With DFT-r2SCAN, we obtain for the (010) facet of C49 HfGe2 an E_vac − EF of 4.28 eV.
Calculations on the (100) facet of Sc2GeSe (I41/amd, #141) with DFT-r2SCAN yield an E_vac − EF of 4.07 eV.
With DFT-r2SCAN, we obtain for the (100) facet of RbIr4Sb12 (Im-3, #204) an E_vac − EF of 4.33 eV.
With DFT-PBEsol, we obtain for the (101) surface of YCuSb2 (P4/nmm) an E_vac − EF of 4.51 eV.
With DFT-r2SCAN, we obtain for the (011) facet of Pd4InGe (Pnma, #62) an E_vac − EF of 4.47 eV.
With DFT-r2SCAN, we obtain for the (001) facet of Ti3Nb2C4 (C2/m, #12) an E_vac − EF of 3.42 eV.
Calculations on the (110) facet of RhPd3Sb8 (P2/m, #10) with r2SCAN+rVV10 yield an E_vac − EF of 4.81 eV.
With DFT-r2SCAN, we obtain for the (101) facet of YRh2B2C (I4/mmm, #139) an E_vac − EF of 3.23 eV.
With DFT-r2SCAN, we obtain for the (01-12) facet of Ti3O2 (R-3c, #167) an E_vac − EF of 2.91 eV.
Calculations on the (10-10) facet of CaNi2Zn3 (P6/mmm, #191) (nonmagnetic calculation) with DFT-r2SCAN yield an E_vac − EF of 3.90 eV.
With DFT-r2SCAN, we obtain for the (013) facet of TcNi2 (Immm, #71) (nonmagnetic calculation) an E_vac − EF of 5.11 eV.
With DFT-r2SCAN, we obtain for the (031) facet of W2Mo3Si3 (Ibam, #72) an E_vac − EF of 4.47 eV.
Calculations on the (101) surface of Zr6Sn2O (P4/mnc) with DFT-r2SCAN yield an E_vac − EF of 4.00 eV.
With DFT-r2SCAN, we obtain for the (11-24) facet of NiAs-type TiSb an E_vac − EF of 4.07 eV.
With DFT-r2SCAN, we obtain for the (021) surface of Mn3Zn11 (Immm) an E_vac − EF of 4.30 eV.
With DFT-r2SCAN, we obtain for the (105) surface of Dy2CO (I41/amd) an E_vac − EF of 2.59 eV.
Calculations on the (01-18) facet of HfNb2C2 (R-3m, #166) with DFT-r2SCAN yield an E_vac − EF of 3.59 eV.
With DFT-r2SCAN, we obtain for the (110) facet of CuSn4S8 (F-43m, #216) an E_vac − EF of 6.06 eV.
Calculations on the (105) facet of Sc2ZrN3 (Immm, #71) with DFT-r2SCAN yield an E_vac − EF of 1.85 eV.
Calculations on the (110) facet of HgCd2 (I4/mmm, #139) with DFT-r2SCAN yield an E_vac − EF of 3.92 eV.
Calculations on the (100) facet of InIr2O6 (P21/m, #11) with DFT-r2SCAN yield an E_vac − EF of 5.88 eV.
With DFT-r2SCAN, we obtain for the (023) facet of Nb4GaC2 (Cmcm, #63) an E_vac − EF of 3.73 eV.
Calculations on the (100) facet of MgNiAl3 (P21/m, #11) (nonmagnetic calculation) with DFT-r2SCAN yield an E_vac − EF of 4.18 eV.
Calculations on the (0001) facet of YHg3 (P63/mmc, #194) with DFT-r2SCAN yield an E_vac − EF of 3.86 eV.
Calculations on the (02-1) facet of CuS2Br6 (P-1, #2) with r2SCAN+rVV10 yield an E_vac − EF of 5.53 eV.
With DFT-r2SCAN, we obtain for the (2-1-13) facet of Zr2Se3 (R-3, #148) an E_vac − EF of 4.30 eV.
With DFT-PBEsol, we obtain for the (311) surface of Mg2VRh5B2 (P4/mbm) an E_vac − EF of 4.42 eV.
With DFT-r2SCAN, we obtain for the (111) facet of L21 Pd2HfIn an E_vac − EF of 4.60 eV.
With DFT-PBEsol, we obtain for the (10-12) facet of LaMg2Bi2 (P-3m1, #164) an E_vac − EF of 3.65 eV.
With DFT-r2SCAN, we obtain for the (10-1) surface of Y4Pd2InGe4 (C2/m) an E_vac − EF of 2.73 eV.
Calculations on the (061) surface of Hf2CuGe4 (Cmcm) with r2SCAN+rVV10 yield an E_vac − EF of 4.63 eV.
With DFT-r2SCAN, we obtain for the (112) facet of BaPdCd2 (Cmcm, #63) an E_vac − EF of 2.90 eV.